Calculations on CuFe3O16P4 in Pm with r²SCAN+U yield an average Bader charge of Cu of 1.40 e, an average Bader charge of Fe of 2.03 e, an average Bader charge of P of 3.88 e and an average Bader charge of O of -1.44 e. Calculations on HoNi10Si2 in P4/nmm with r²SCAN yield an average Bader charge of Ho of 1.66 e, an average Bader charge of Ni of -0.24 e and an average Bader charge of Si of 0.38 e. With r²SCAN, we obtain for Ba2Ag5Zn4 in C2/m an average Bader charge of Ba of 1.26 e, an average Bader charge of Ag of -0.40 e and an average Bader charge of Zn of -0.13 e. Calculations on Cu2InO6Ru in C2/c with r²SCAN+U yield an average Bader charge of Cu of 1.19 e, an average Bader charge of In of 1.96 e, an average Bader charge of Ru of 2.14 e and an average Bader charge of O of -1.08 e. With r²SCAN+U+rVV10, we obtain for Cl4FeRb in Pnma an average Bader charge of Rb of 0.90 e, an average Bader charge of Fe of 1.61 e and an average Bader charge of Cl of -0.63 e. With r²SCAN+rVV10, we obtain for AgSe5Sr2Zr in Cmc21 an average Bader charge of Ag of 0.24 e, an average Bader charge of Sr of 1.51 e, an average Bader charge of Zr of 2.05 e and an average Bader charge of Se of -1.06 e. With r²SCAN, we obtain for LaNiCuGaSn in P4/nmm an average Bader charge of La of 1.53 e, an average Bader charge of Ni of -0.69 e, an average Bader charge of Cu of -0.45 e, an average Bader charge of Ga of -0.31 e and an average Bader charge of Sn of -0.08 e. Calculations on CSi12Ti20 in P2/m with r²SCAN yield an average Bader charge of Ti of 1.19 e, an average Bader charge of Si of -1.82 e and an average Bader charge of C of -1.99 e. With r²SCAN, we obtain for MoNbZn4 in F-43m an average Bader charge of Nb of 0.90 e, an average Bader charge of Mo of 0.06 e and an average Bader charge of Zn of -0.24 e. Calculations on AsCdPSn in R3m with r²SCAN+rVV10 yield an average Bader charge of Cd of 0.60 e, an average Bader charge of Sn of 0.85 e, an average Bader charge of As of -0.65 e and an average Bader charge of P of -0.80 e. With r²SCAN, we obtain for CsF6HgK2 in P21/c an average Bader charge of Cs of 0.93 e, an average Bader charge of K of 0.90 e, an average Bader charge of Hg of 1.59 e and an average Bader charge of F of -0.72 e. Calculations on monoclinic Cu2S3Sn with r²SCAN yield an average Bader charge of Cu of 0.54 e, an average Bader charge of Sn of 1.47 e and an average Bader charge of S of -0.85 e.